With DFT-PBEsol, we obtain for neutral tellurium on the selenium site (TeSe) (site 3 of 3) in ordered PbSe₀.₆₂₅Te₀.₃₇₅ [R3̄m] (48-site supercell) (remark: doubtful: it relaxed to a cell whose proportions differ from the given one's by over 8%) a calculated widest band gap in the vicinity of the Fermi level of 0.345 eV and a calculated HOMO-LUMO gap of 0.345 eV.
With SOGGA, we obtain for a neutral Cd vacancy in Mg2CdZnTe4 [I-42m] (32-atom cell) (remark: doubtful: the moment doesn't fit the electron count, so bands are partly filled on this k-mesh) a net magnetic moment of the simulation cell (spin only) of 1.494 μB and a largest on-site spin moment of 0.202 μB.
With r2SCAN+D3(BJ)-ATM, we obtain for the (110) surface of TiRu3P2 [Pmc21] (9.8 Å film) an electron work function of 4.12 eV.
Calculations on the (11-20) surface of Mn2Rh3Ge [P-3m1] (8.5 Å film) with hybrid DFT (HSE06) (remark: doubtful: it includes the strain energy of another functional's geometry) yield a surface energy γ of 1.88 J m-2.
With PET-OMAD-S (machine-learned potential), we obtain for a neutral Pd vacancy (site 4 of 5) in Sc3ZrPd12 [P4/mmm] (32-atom cell, from the pure elements) a defect formation enthalpy ΔHf of 1.83 eV.
Calculations on substitutional sulfur on the fluorine site (SF) in Ag2 F1 H2 I1 O1 [P2₁] (1 in every 4 substituted) with DFT (r2SCAN) yield an a of 5.011 angstrom, a unit cell dimension b of 7.984 angstrom, a length of lattice vector c of 6.176 angstrom, an average nearest-neighbor distance at the 2-coordinate dopant site of 2.088 angstrom and a relative change in volume per atom of 7.969 %.
Calculations on neutral boron in an interstitial position (Bᵢ) in In2 Rh1 [I4/mcm] (24-site supercell) with DFT (r2SCAN) yield a maximum displacement of a host atom from its unrelaxed position of 0.740 angstrom.
Calculations on ordered Ta₁.₇₅Nb₀.₂₅C [P3m1] with PET-OMat-S (machine-learned potential) yield an elastic modulus C44 of 87.93 GPa and a Poisson's ratio (Hill) of 0.292.
With DFT (r2SCAN), we obtain for ordered Cd₀.₄Hg₀.₄Zn₀.₂Se₀.₆S₀.₄ [Cm] a calculated band gap of 0.46 eV.
With DFT-PBEsol, we obtain for Au4 Pd2 Ti1(100) surface [C2/m] (13.5 Å thick film) a surface energy γ of 1.64 J m-2.
With r2SCAN+SOC, we obtain for Hf4 N4 Ta1 [I4/m] a heat of formation of -1.63 eV atom⁻¹.
With DFT (r2SCAN), we obtain for a neutral Pd vacancy in K2PdF3Cl [Amm2] (28-atom cell) (remark: doubtful) a calculated HOMO-LUMO gap of 0.195 eV.
Calculations on B1 C1 Co1 Zr1 [P4/nmm] with hybrid DFT (HSE06) (remark: doubtful: it includes the strain energy of another functional's geometry) yield a heat of formation of -0.53 eV atom⁻¹.
With PBEsol+DMFT, we obtain for D019 WCo3 [P63/mmc] a largest long-lived d-shell local moment in the paramagnetic state of 0.202 μB and a maximum short-time (τ = 0) d-shell moment of 1.453 μB.
With PET-OMat-S (machine-learned potential), we obtain for Ag3Br4Cl [Cm] a bulk modulus B of 11 GPa.
Calculations on a neutral O vacancy (site 2 of 3) in SrIrCuO5 [C2/c] (32-atom cell, from the pure elements) with DFT (r2SCAN) yield a defect formation enthalpy ΔHf of 1.87 eV.